H-covered Si(001)-2×1, reaction SiCl2(g) + H* → SiHCl2* (insertion in a surface bond) at a surface Si atom, 2.36 nm² cell | transition-state theory on ωB97M-V//r2SCAN+rVV10 (remark: not checked against measurements) | base-10 logarithm of the rate constant (s⁻¹) at 800 °C, with the adsorbed state as the initial state: 8.6 | base-10 logarithm of the rate constant (s⁻¹) at 1000 °C, with the adsorbed state as the initial state: 9.2
OH-covered amorphous SiO2 (4.1 nm⁻²), etch step (*O)SiF3 + HF(g) + HF(g) → *OH + HF(g) + SiF4(g) (HF breaking the last Si-O back bond, with a second HF as the proton's relay; once the site has reacted with 2 HF), one Si at the site coordinated before the step to F at 1.57, 1.57 and 1.57 Å and O at 1.59 Å, 1.45 nm² simulation cell | transition-state theory on RPBE//r2SCAN+rVV10 (remark: r2SCAN+rVV10 missed its lab check on barriers; a higher saddle may lie on the way; a lower path may exist; one patch of a glass that a learned potential made; one site of one small amorphous model; the surface is metastable, as it has a lower form) | base-10 logarithm of the forward rate constant in s⁻¹ at 25 °C, with the adsorbed state as the initial state: -15.0 | base-10 logarithm of the forward rate constant in s⁻¹ at 250 °C, with the adsorbed state as the initial state: -3.6 | base-10 logarithm of the forward rate constant in s⁻¹ at 600 °C, with the adsorbed state as the initial state: 2.4
clean Si(001)-(2×1) apart from the reaction site, reaction BH2* → BH* + H* (decomposition of an adsorbed fragment; the group's H moves to a surface Si atom that is three or more bonds from its site, and its B atom bonds to a surface Ge atom that is bonded to its site) at the two atoms of one dimer (Ge-BH2 and Ge-H), surface supercell of 2.36 nm² | transition-state theory on RPBE//r2SCAN+rVV10 (remark: r2SCAN+rVV10 missed its lab check on barriers; a state with two lone dangling bonds may have a lower, spin-polarized form; the surface rearranged as it relaxed) | base-10 logarithm of the barrier-crossing rate constant in s⁻¹ at 400 °C: 2.0 | base-10 logarithm of the barrier-crossing rate constant in s⁻¹ at 600 °C: 4.5 | base-10 logarithm of the barrier-crossing rate constant in s⁻¹ at 800 °C: 6.1 | base-10 logarithm of the barrier-crossing rate constant in s⁻¹ at 1000 °C: 7.2